Calculated properties

According to r2SCAN-D4/SMD//B3LYP-D4, aqueous Si–N bond breaking in Si(NH2)F2–N(SiH3)2 (model cluster for silicon nitride) by the HO2⁻ ion without breaking its O–O bond (associative pathway, 3 additional explicit waters, etchant concentration 1 mol/L) (remark: this method missed its lab check) has a G(TS5) − G(separated reactants) for H transfer at 25 °C of -28.2 kJ mol⁻¹, a Gibbs free energy of the fifth intermediate (adduct) relative to the separated reactants at 25 °C of -26.5 kJ mol⁻¹, a free energy of the sixth transition state (Si-N bond breaking) relative to the isolated reactants at 25 °C of -15.0 kJ mol⁻¹ and a Gibbs free energy of the product complex relative to the separated reactants at 25 °C of -78.9 kJ mol⁻¹.